Simulation summary

crystal, space group, case, method, volume [Å³/atom]
monoclinic Y₂SnTe₄, Cm, at p = 1.5 GPa, HSE06, 33.6
tetragonal ScAg₅As, P4/mmm, -, MACE-MPA-0 (machine-learned potential), 19.8
tetragonal Au₅NiAs, P4/mmm, -, PET-OMat-S (machine-learned potential), 18.2
SrPt4Sb6, C2/c, -, PBEsol, 24.1